First-principles data

[rVV10] InGaSSe (space group P3m1), 2D form, 4 layers: cleavage energy = 0.3 J/m^2
[MACE-MPA-0 (machine-learned potential)] InAuAs₂ (space group C2/m): bulk modulus = 46 GPa
[vdW-DF2] NaLiAu₂Br₄ (space group P2/m) (remark: doubtful): m_h* (harmonic average over directions) = 1.387 m_e
[PBEsol+DMFT] TaMnB₄ (space group P6/mmm), Cr-on-Mn substitution, 1 in 8: largest screened d-shell local moment in the paramagnetic phase = 1.705 μ_B, largest instantaneous d-shell moment m_inst = 2.434 μ_B